First-principles data

With r2SCAN+D3(BJ), we obtain for TaMoS3Te in P3m1 (remark: doubtful: two programs disagree under rVV10) a net magnetization of 0.14 μB per atom.